First-principles data

According to HSE06 ΔSCF on r2SCAN+rVV10 geometries, a C atom (in C16H41HfN4; bonded to 2 H, N and C; C-N 1.45 Å, C-C 1.52 Å; one of 5 alike) of reacted Hf(NEt2)4 (turned into C16H41HfN4 (with H from the slab, on O)) on amorphous SiO$_{2}$ with a surface OH density of 4.1 nm⁻² (coverage 0.34 per nm²) (remark: its lab check passed, but had no case like this; one small patch, and a learned potential made the glass; the surface is metastable, as it has a lower form; other products may be lower) has a core-level C 1s binding energy (from the vacuum level of the adsorbate-free surface, calibrated to one measured line) of 290.65 eV.
At the r2SCAN ΔSCF on r2SCAN+rVV10 geometries level, a C atom (bonded to 2 H and C, and to 2 Mo of the surface) of intact adsorbed C2H4 on p(2×1)-O/Mo(110) (0.5 ML, threefold hollow) (coverage 0.89 per nm²) (remark: a bond of the surface opens) shows a core-level C 1s binding energy (from the Fermi level, calibrated to one measured line) of 283.72 eV.
According to PBEsol ΔSCF on r2SCAN+rVV10 geometries, a C atom (in C2H3O2; bonded to 2 O and C) of reacted acetic acid (split into C2H3O2 (on Hf) and H (on O)) on hydroxylated monoclinic HfO2(001), with 7.6 bridging OH per nm² (coverage 0.95 per nm²) (remark: its lab check passed, but had no case like this; other products may be lower; less sure, as electrons probably drifted into a level that the hole pulls down) has a core-level C 1s binding energy (from the vacuum level of the adsorbate-free surface, calibrated to one measured line) of 293.47 eV.
At the RPBE ΔSCF on r2SCAN+rVV10 geometries level, a C atom (bonded to 2 F, and to 2 Ru of the surface) of intact adsorbed CF2 on bare Ru(0001) (coverage 0.99 per nm²) (remark: its lab check passed, but had no case like this) shows a core-level C 1s binding energy (from the Fermi level, calibrated to one measured line) of 286.52 eV.